G0W0@ωB97X-D3(BJ)//ωB97X-D3(BJ) gives gaseous HNCO (name: isocyanic acid) (remark: not checked against measurements) an electron binding energy of occupied level 5, numbered downward from the highest with degenerate levels taken together of 20.5 eV, an electron binding energy of occupied level 6, numbered downward from the highest with degenerate levels taken together of 29.8 eV and an electron binding energy of occupied level 7, numbered downward from the highest with degenerate levels taken together of 34.5 eV.